Q: What does HSE give for the tantalum-strontium pair (TaZr–SrZr) in monoclinic zirconium(IV) oxide (charge 0, spin 1/2, about C1 symmetry, nucleus: Zr with 7 O at 2.04 to 2.24 Å, 3.13 Å from the atom with the most spin) (remark: this charge is never the stable one; the isotropic part is numerically unsure by about 3 MHz; the isotropic part lacks core polarization)?
A: The ⁹¹Zr isotropic hyperfine coupling constant is 4.33 MHz.

Task: estimate the r²SCAN on HSE06 geometries result for Al on Zr's site next to Y on Zr's site in HfZrO4 (Pc) (polar orthorhombic phase, Hf and Zr in alternate (001) planes, charge -1, spin 1/2, about C1 symmetry, nucleus: Zr with 7 O at 2.06 to 2.25 Å, 3.6 Å from the atom with the most spin) (remark: this charge is never the stable one; the isotropic part is numerically unsure by about 3 MHz; the isotropic part lacks core polarization; in a test radical the isotropic part was over 25% off the all-electron value).
Answer: ⁹¹Zr isotropic hyperfine coupling constant 5.34 MHz